First-principles data

clean W(110) surface, reaction SiMe2(tBu)(NMe2) → C8H20NSi* + H* (by C-H scission; SiMe2(tBu)(NMe2) = (tert-butyl)(dimethylamino)dimethylsilane), supercell area of 1.13 nm²
functional: r2SCAN+rVV10
QTAIM charge of the reacting W atom at the transition state: 0.22 e
QTAIM charge of the reacting C atom at the transition state: -1.00 e
QTAIM charge of the reacting H atom at the transition state: -0.09 e

amorphous WO3 with 4.1 OH per nm² (a model of tungsten's native oxide), reaction C6H11O* + H* → C6H12O at a full inhibitor layer of 3-hexyne (bound by hexyne + H* → C6H11*; 2.7 per nm²), 1.46 nm² cell
functional: r2SCAN+rVV10
remark: one patch of a glass that a learned potential made
QTAIM charge of the reacting W atom at the transition state: 3.10 e
QTAIM charge of the reacting H atom at the transition state: 0.65 e